First-principles data

| Formula | Symmetry | System | Functional | Remark | Result |
|---|---|---|---|---|---|
| LaV2Si2C | P4/mmm | - | OFR2 | - | density of states within about 0.4 eV of the Fermi level 0.652 states/eV per atom |
| orthorhombic Sc4BC | Imma, orthorhombic | 1/1 superlattice | MGGAC | - | density of states within about 0.4 eV of the Fermi level 0.709 states/eV per atom |
| cubic KRuO3 | Pm-3m, cubic | - | r2SCAN | - | density of states within about 0.4 eV of the Fermi level 0.726 states/eV per atom |
| orthorhombic TaNbB3 | Amm2, orthorhombic | 1/1 superlattice | LAK | - | density of states within about 0.4 eV of the Fermi level 0.258 states/eV per atom |
| L12 Pt3Ag | - | - | HSE06 | - | density of states within about 0.4 eV of the Fermi level 0.580 states/eV per atom |
| monoclinic Ti2W2S5Se3 | Cm, monoclinic | - | r2SCAN+D3(BJ) | - | density of states within about 0.4 eV of the Fermi level 0.468 states/eV per atom |
| Co2V2Se3S3 | Pm | 1 + 1 superlattice | LAK | - | density of states within about 0.4 eV of the Fermi level 0.474 states/eV per atom |
| L12 TiCo3 | - | - | r2SCAN | doubtful | density of states within about 0.4 eV of the Fermi level 0.747 states/eV per atom; spin polarisation near the Fermi level -89.99 %; largest spin moment on one atom 1.281 μB |
| triclinic AgAuAl2 | P-1, triclinic | 2/2 superlattice | HSE06 | - | density of states within about 0.4 eV of the Fermi level 0.185 states/eV per atom |
| orthorhombic ZrGe2 | Fddd, orthorhombic | - | mBEEF | - | density of states within about 0.4 eV of the Fermi level 0.345 states/eV per atom |
| Ca2Pt2Al | Immm | - | r2SCAN | - | density of states within about 0.4 eV of the Fermi level 0.395 states/eV per atom |
| tetragonal W2Ag2CuAl3 | P4mm, tetragonal | - | r2SCAN+rVV10 | doubtful: the average over energy may be far from the value at the Fermi level itself, and can even change the other way | density of states within about 0.4 eV of the Fermi level 0.553 states/eV per atom |